| compound | symmetry | system | theory | remark | optical ionization energy (vertical) for hole detrapping from charge 0 [eV] |
|---|---|---|---|---|---|
| monoclinic HfO2 | P21/c | Ba on Hf's site, net spin 0 μB at charge 0 and 1 μB at charge -1 | hybrid DFT (HSE06) | one charge is never the lowest (negative U); the host also self-traps holes; such energies were too low in their lab check | 5.67 |